## CsRbAu (Cmcm)
GGA-PBEsol results
formation enthalpy: -0.13 eV/atom

## Ti$_{3}$O$_{2}$S$_{4}$ (C2/m)
r²SCAN results
formation enthalpy: -2.07 eV/atom

## NiAs-type ZrTe (P63/mmc)
r²SCAN+rVV10 results
formation enthalpy: -0.98 eV/atom

## CuGe$_{2}$O$_{7}$P (R3)
r²SCAN+rVV10 results
formation enthalpy: -1.72 eV/atom

## TlPbF3 (R3c)
rev-vdW-DF2 results
formation enthalpy: -2.16 eV/atom

## CaAg2(CN)4 (P2/m)
r²SCAN results
formation enthalpy: 0.01 eV/atom

## CuLaTeSe (Pmmn)
r²SCAN results
formation enthalpy: -1.34 eV/atom

## BiSc$_{2}$Sb (R$\bar{3}$m)
r²SCAN results
formation enthalpy: -0.98 eV/atom

## K2HgP2O7 (C2/c)
r²SCAN results
formation enthalpy: -2.13 eV/atom

## lanthanum tungsten nitride (Pna2$_{1}$)
r²SCAN results
formation enthalpy: -1.21 eV/atom

## Rh$_{2}$YSi$_{2}$ (I4/mmm)
r²SCAN results
formation enthalpy: -1.19 eV/atom

## zinc-blende copper monochloride
r²SCAN results
formation enthalpy: -0.55 eV/atom
measured: formation enthalpy = -135 kJ/mol (298 K)

## YPd3Be2 (P6/mmm)
r²SCAN results
formation enthalpy: -0.71 eV/atom

## Ag$_{2}$MoZr$_{2}$Sc (P4/mmm)
r²SCAN results
formation enthalpy: -0.14 eV/atom

## ScTiAl6 (P4/mmm)
GGA-PBEsol results
formation enthalpy: -0.42 eV/atom

## AlZn$_{2}$ (P6$_{3}$/mmc)
r²SCAN results
formation enthalpy: 0.05 eV/atom

## plumbous bromide (Pnnm)
r²SCAN+rVV10 results
formation enthalpy: -1.01 eV/atom
measured: PbBr2 (orthorhombic, Pnma): formation enthalpy = -278.7 kJ/mol, or -0.9628 eV/atom (298 K)

## Pt$_{2}$B (P$\bar{3}$m1)
r²SCAN+rVV10 results
formation enthalpy: -0.17 eV/atom

## AlPBr$_{4}$Cl$_{4}$ (F$\bar{4}$3m)
r²SCAN+D4 results
formation enthalpy: -0.97 eV/atom

## CaSrH$_{2}$ (R$\bar{3}$m)
r²SCAN results
formation enthalpy: -0.24 eV/atom

## La$_{2}$GeBr$_{2}$ (P$\bar{3}$m1)
r²SCAN+rVV10 results
formation enthalpy: -1.74 eV/atom

## TaLiB$_{4}$ (P6/mmm)
r²SCAN results
formation enthalpy: -0.53 eV/atom

## SrRuCdH6 (F-43m)
r²SCAN results
formation enthalpy: -0.35 eV/atom

## Ni$_{3}$Mg$_{2}$P (R$\bar{3}$m)
r²SCAN results
formation enthalpy: -0.48 eV/atom

## CaWN2 (P63/mmc)
r²SCAN results
formation enthalpy: -1.09 eV/atom

## Ca2Ac3Ni2N3 (Cmmm)
r²SCAN results
formation enthalpy: -0.79 eV/atom

## Ti$_{3}$CdN$_{2}$ (P6$_{3}$/mmc)
r²SCAN results
formation enthalpy: -1.38 eV/atom

## ReNbTi$_{2}$ (Fm$\bar{3}$m)
r²SCAN results
formation enthalpy: -0.13 eV/atom

## Y3SbTeSe2 (P4/mmm)
r²SCAN+rVV10 results
formation enthalpy: -1.69 eV/atom

## V$_{10}$Ge$_{3}$Si$_{3}$ (Fmm2)
r²SCAN+rVV10 results
formation enthalpy: -0.52 eV/atom

## Mo$_{2}$TeSe$_{3}$ (P3m1)
optB86b-vdW results
formation enthalpy: -0.56 eV/atom

## LiTeI (P4$_{1}$)
r²SCAN+rVV10 results
formation enthalpy: -0.81 eV/atom